First-principles data

Q: What does DFT-r2SCAN give for Sc2ZrGa4 [Immm]?
A: The average spin moment per Sc atom including induced moments is 0.36 Bohr magnetons.

Task: estimate the DFT-r2SCAN result for rhombohedral Mg3Rh4Si [R-3m, rhombohedral].
Answer: density of states at the Fermi level 0.29 per eV per atom

Task: estimate the DFT-r2SCAN result for SrGeO4H2 [I-42d].
Answer: effective hole mass parallel to the ab plane 4.5 mₑ and c-axis hole effective mass 22 mₑ

Q: What does r²SCAN+rVV10 give for V4MoSe10 [R3m]?
A: The elastic stiffness constant C11 is 153 GPa, the elastic stiffness constant C12 is 47.2 GPa, the elastic stiffness constant C13 is 12.2 GPa, the elastic stiffness constant C33 is 41.9 GPa, the elastic stiffness constant C44 is 12.0 GPa and the elastic stiffness constant C14 is -2.9 GPa.

Q: What does r²SCAN+rVV10 give for monoclinic Br6GeZn2 [C2/c, monoclinic]?
A: The formation energy is -0.82 eV/atom.

Task: estimate the DFT-r2SCAN result for monoclinic CaH2O2 [P2_1/c, monoclinic].
Answer: electronic band gap at the r2SCAN level without SOC 5.17 eV

Task: estimate the DFT-r2SCAN result for rhombohedral BaCa2O8P2 [R-3, rhombohedral].
Answer: elastic stiffness constant C15 -3.0 GPa

Q: What does r²SCAN shifted to the HSE06 gap + spin-orbit coupling give for tetragonal BaLi2O7Pa2 [I4/mmm, tetragonal]?
A: The long-wavelength limit of the optical refractive index n∞ is 1.92, the electronic contribution to the dielectric constant is 3.69, the refractive index at a wavelength of 589 nm is 1.96, the Δn(λ → ∞) is 0.046, the 589 nm birefringence is 0.048 and the Abbe number is 38.

Q: What does DFT-HSE06 give for monoclinic C22H12Cl2 [P2_1/c, monoclinic]?
A: The theoretical band-gap energy is 1.06 eV.

Task: estimate the DFT-r2SCAN result for tetragonal Ir2NbZn [I4/mmm, tetragonal].
Answer: bare conduction-electron plasma energy Ep 5.48 eV, lowest unscreened intraband plasma energy over electric-field directions 3.35 eV, lowest-energy plasmon 14.20 eV, solar absorptance of an opaque sample 43 %, luminous transmittance T_lum for a 10 nm thin film 16 % and width of the energy range where the principal components of Re ε differ in sign 0.72 eV

Task: estimate the DFT-r2SCAN result for orthorhombic CuPdZn3 [Pnma, orthorhombic].
Answer: ωp 7.32 eV, r.m.s. Fermi speed 10.0 ×10⁵ m/s, ρλ 9.63 ×10⁻¹⁶ Ω m², smallest intraband plasma frequency 6.99 eV, ωp,max 7.61 eV and ρλ product along the best axis 8.78 ×10⁻¹⁶ Ω m²

Q: What does DFT-r2SCAN give for tetragonal Au8Sb [I4/mmm, tetragonal]?
A: The ρλ along the worst axis is 15.3 ×10⁻¹⁶ Ω m².